DFT results

Y7Rh2S2 (space group Imm2) / r²SCAN / average volume per atom 24.1 Å^3/atom
RhSn3 (space group Cmce) / r²SCAN / average volume per atom 21.9 Å^3/atom